When a Ga atom (bonded to 3 N at 1.95 to 2.00 Å; 1.9 Å from the defect's centre; 6.1 Å into the GaN from the interface at the Ga face (0001) of GaN) at an N vacancy (charge 0; spin moment 1 μB; 6.2 Å into the GaN from the interface at the N face (000-1) of GaN) in a stack of fully strained Al0.25Ga0.75N epilayer on GaN(0001) is calculated with PBEsol ΔSCF on HSE06 geometries (remark: atoms' shifts narrowly missed their lab check; one small model of the interface; the alloy is an ordered stand-in), the initial-state component of the Ga 2p binding-energy shift, referenced to the average peak position inside the pristine GaN is 0.36 eV and the total Ga 2p BE shift minus its initial-state part (ref. mean line inside defect-free GaN) is -0.58 eV.